Task: estimate the r2SCAN result for Fe2Co5SiB2 (P4/mbm).
Answer: volume 9.8 Å³ per atom

Task: estimate the r2SCAN+rVV10 result for RbAgSe3 (C2/c).
Answer: energy above hull 37 meV/atom, cohesive energy 2.92 eV/atom and density 4.90 g/cm³

Q: What does r2SCAN give for BaNb2F11 (Ibam)?
A: The spin polarisation of current is 100 %.

Q: What does r2SCAN+U+rVV10 give for CdMnGeCl6 (No. 102)?
A: The mean Bader charge (Cd) is 1.24 e, the mean Bader charge (Mn) is 1.47 e, the mean Bader charge (Ge) is 1.22 e and the mean Bader charge (Cl) is -0.66 e.

Q: What does r2SCAN give for Zr8ZnSn2 (No. 12)?
A: The mean Bader basin volume (Zr) is 20.1 Å³, the mean Bader basin volume (Zn) is 22.5 Å³ and the mean Bader basin volume (Sn) is 29.5 Å³.

Task: estimate the r2SCAN result for NiIr3 (I4/mmm).
Answer: colour CIELAB (L*) 89, colour CIELAB (a*) 0.00, colour CIELAB (b*) 1 and colour CIELAB (C*) 1

Q: What does r2SCAN give for Ag3RuF8 (No. 21)?
A: The field gradient Vzz (Ru) is 9.57 ×10²¹ V/m², the field gradient's asymmetry (Ru) is 0.25, the quadrupole coupling size (Ru) is 106 MHz and the highest NQR line (Ru) is 31.5 MHz.

Task: estimate the r2SCAN result for SrPdPtIn5 (No. 44).
Answer: states at the Fermi level per eV per atom of its element (Sr 4d) 0.25, states at the Fermi level per eV per atom of its element (Pd 4d) 0.14, states at the Fermi level per eV per atom of its element (Pt 5d) 0.18, states at the Fermi level per eV per atom of its element (In 5s) 0.045 and states at the Fermi level per eV per atom of its element (In 5p) 0.26

Q: What does r2SCAN+rVV10 shifted to the HSE06 gap give for Ag2ZnGeTe4 (I-4)?
A: The refractive index at long wavelengths is 3.25, the electronic permittivity is 10.5, the refractive index at 589 nm is 2.85, the birefringence at long wavelengths is 0.033, the birefringence at 589 nm is 0.268 and the onset of direct absorption at 1 per μm is 1.03 eV.

Q: What does r2SCAN give for Ti2NbGa (No. 63)?
A: The bulk modulus is 138 GPa.

Task: estimate the r2SCAN result for Pt2Au2Zn3 (No. 12).
Answer: absorption of a small sphere in water (400 to 700 nm) 20 μm²/μm³ and absorption of a small sphere in water (700 to 1350 nm) 4.9 μm²/μm³

Q: What does HSE06 give for CsCoNpS3 (No. 63) (remark: HSE06's gap comes out well under the semilocal one, so its electrons may have settled in another state)?
A: The computed band gap is 0.00 eV.

Q: What does r2SCAN+rVV10 give for KSn(C2O4)F (No. 14)?
A: The mean electron mass is 3.40 electron masses.

Task: estimate the r2SCAN+rVV10 result for Pb2ReF8 (P-1).
Answer: hole density of states mass 9.5 m_e, effective density of valence states at 300 K 7.3e+20 per cm³ and distance to the next valence band of its spin 0.00 eV

Q: What does r2SCAN give for CaY2Si2 (P4/mbm) (remark: metallic, and in good metals electrons carry most of the heat)?
A: The bulk over shear modulus is 1.35, the longitudinal sound speed is 6.07 km/s, the transverse sound speed is 3.71 km/s, the mean sound speed is 4.09 km/s, the Debye temperature is 422 K and the minimum lattice thermal conductivity is 0.90 W/(m K).

Task: estimate the r2SCAN result for RhZnAl2 (I-4m2).
Answer: electrons per atom (filled shells, Rh 4d) 8.6, band centre from the Fermi level (filled shells, Rh 4d) -3.31 eV, electrons per atom (filled shells, Zn 3d) 9.9, band centre from the Fermi level (filled shells, Zn 3d) -8.32 eV, electrons per atom (filled shells, Al 3p) 2.5 and band centre from the Fermi level (filled shells, Al 3p) -4.73 eV